Calculated properties

Task: estimate the r²SCAN result for an In atom (with a share of the trapped electrons; neighbours O at 2.10, 2.18 and 2.20 Å; nearest metal Zn at 2.66 Å; 2.08 Å from the defect) at an O vacancy (charge 0; the missing O was bonded to 2 Ga and 1 Zn; nearest metals In at 2.1 Å, Zn at 2.1 Å, Ga at 2.2 Å, Ga at 2.9 Å and In at 3.2 Å) in a-InGaZnO4 (remark: a learned potential made the glass).
Answer: defect-induced increase in the s-electron population of the atom's sphere 0.21